Simulation summary

AlN(0001) with H₂O adsorbed on a quarter of the first-layer Al atoms and OH on all the others, surface O atom (bonded to H and Al, and to Zr of the adsorbate; donating an H bond to O; level with the adsorbate-free surface's top heavy atom; one of 3 alike) beside intact adsorbed ZrCl4, surface coverage 1.00 nm⁻² | PBEsol ΔSCF on r2SCAN+rVV10 geometries (remark: its lab check passed, but had no case like this; the slab has an unscreened polarization field; the surface is metastable, as it has a lower form; partly dissociated, with a bond stretched by over 18%; the slab's own field lowers the top's lines by roughly 0.55 eV against the substrate's; a bond of the surface opens) | E_B(O 1s) (adsorbate-free surface E_vac = 0, calibrated to one experimental line): 536.41 eV